Task: estimate the B1WC result for ZnCdSn2As3Sb [#1] (remark: doubtful: it includes the strain energy of another functional's geometry).
Answer: alloy formation enthalpy from the C2 parent compounds Cd2Sn2As3Sb and Zn2Sn2As3Sb 5.974 meV per atom

Q: What does PBEsol+D3 give for Zn3CdSn4As6Sb2 [#1] (remark: doubtful: it includes the strain energy of another functional's geometry)?
A: The alloy formation enthalpy from the C2 parent compounds Cd2Sn2As3Sb and Zn2Sn2As3Sb is 3.859 meV per atom.